Computed values

* P2SeS2 in Cm, no. 8: PBE+D3(BJ) (remark: doubtful: the cell and its end members may not have kept one structure) ΔE_mix vs. C2/m P2Se3 and C2/m P2S3 10.68 meV atom⁻¹